r2SCAN run on Zr2Pd2Cu2InGa [P-4m2] finished: CIELAB lightness L* = 71, CIELAB a* = 6, colour coordinate b* = 0.00, metric chroma C*_ab = 6
r2SCAN run on tetragonal Ti₅Mo₄Zn [P4/mmm, tetragonal] finished: CIELAB lightness L* = 77, CIELAB a* = 1, colour coordinate b* = -1, metric chroma C*_ab = 1
r2SCAN run on trigonal SrPd₂InGa₂ [P3̄m1, trigonal] finished: CIELAB lightness L* = 81, CIELAB a* = 1, colour coordinate b* = 11, metric chroma C*_ab = 11
r2SCAN+rVV10 run on rhombohedral BaSrNiGa [R3m, rhombohedral] finished: CIELAB lightness L* = 80, CIELAB a* = 2, colour coordinate b* = 6, metric chroma C*_ab = 7
r2SCAN run on monoclinic Ca₃Pt₄Ga₂ [C2/m, monoclinic] finished: CIELAB lightness L* = 76, CIELAB a* = 2, colour coordinate b* = 4, metric chroma C*_ab = 4
r2SCAN run on tetragonal Mg₂Ir₅BeB₂ [P4/mbm, tetragonal] finished: CIELAB lightness L* = 71, CIELAB a* = 6, colour coordinate b* = 3, metric chroma C*_ab = 7
r2SCAN run on tetragonal Cu₈Ge [I4/mmm, tetragonal] finished: CIELAB lightness L* = 86, CIELAB a* = 6, colour coordinate b* = 11, metric chroma C*_ab = 12
r2SCAN run on tetragonal NaCaRh₄Ge₄ [P4/mmm, tetragonal] finished: CIELAB lightness L* = 75, CIELAB a* = 2, colour coordinate b* = 5, metric chroma C*_ab = 6
r2SCAN run on orthorhombic CrFeB₂ [Amm2, orthorhombic] finished: CIELAB lightness L* = 78, CIELAB a* = -1, colour coordinate b* = 5, metric chroma C*_ab = 5
r2SCAN run on Zr2MnZn [P4/mmm] finished: CIELAB lightness L* = 76, CIELAB a* = 3, colour coordinate b* = 1, metric chroma C*_ab = 3
r2SCAN run on PaRu3 [Pm-3m] finished: CIELAB lightness L* = 84, CIELAB a* = 0.00, colour coordinate b* = 17, metric chroma C*_ab = 17
r2SCAN run on orthorhombic HfPd₈Sb₂ [Immm, orthorhombic] finished: CIELAB lightness L* = 78, CIELAB a* = 2, colour coordinate b* = 1, metric chroma C*_ab = 2